First-principles data

Formula  Space group  Case  Functional  Largest displacement of a host atom [Å]
rock-salt NbC  -  neutral nitrogen interstitial defect, cell size N_atoms = 54  r2SCAN meta-GGA  0.272
HfSn2SiO8  Cmm2  neutral O vacancy (site 4 of 4), 24-atom cell  DFT (PBEsol)  0.583
calcite-type GaBO₃  -  neutral lithium interstitial defect, cell size N_atoms = 40  DFT (PBE)  0.384
hexagonal ordered InGa₀.₅Al₀.₅O₃  P6̄m2, no. 187  neutral oxygen self-interstitial, cell size N_atoms = 30  DFT (PBEsol)  0.795
rhombohedral lithium aluminum sulfide LiAlS₂  R3m, no. 160  neutral aluminum self-interstitial, cell size N_atoms = 28  DFT (PBEsol)  0.649
monoclinic HfSnS₂Se₂  Pm, no. 6  neutral hafnium self-interstitial, cell size N_atoms = 24  PBE+D3(BJ)  0.404
Pt  -  neutral nitrogen interstitial defect, cell size N_atoms = 27  DFT (PBEsol)  0.183
trigonal ordered SnSi₁.₅Ge₀.₅C₂  P3m1, no. 156  neutral germanium-on-carbon antisite defect (next to 1 Si), cell size N_atoms = 40  DFT (PBE)  0.475
monoclinic hafnium tantalum molybdenum carbide HfTa₂Mo₂C₅  C2/m, no. 12  neutral carbon self-interstitial, cell size N_atoms = 30  DFT (PBE)  0.348
hexagonal hafnium molybdenum nitride HfMoN₂  P6̄m2, no. 187  neutral oxygen interstitial defect, cell size N_atoms = 36  DFT (PBEsol)  0.168
rhombohedral ordered LiTa₀.₅Nb₀.₅O₃  R3, no. 146  neutral lithium self-interstitial, cell size N_atoms = 40  DFT (PBE)  0.447
C15 YAl₂  -  neutral oxygen interstitial defect, cell size N_atoms = 48  r2SCAN meta-GGA  0.181
rhombohedral PbCdSeTe  R3m, no. 160  neutral lithium interstitial defect, cell size N_atoms = 28  r2SCAN meta-GGA  0.223
trigonal tantalum tin selenide TaSnSe₄  P3̄m1, no. 164  neutral fluorine interstitial defect, cell size N_atoms = 24  r²SCAN+D3(BJ)  0.474
ferroelectric LiTaO₃  -  neutral oxygen self-interstitial, cell size N_atoms = 40  DFT (PBE)  0.783
tetragonal HfO₂  -  neutral hafnium self-interstitial, cell size N_atoms = 24  r2SCAN meta-GGA  0.282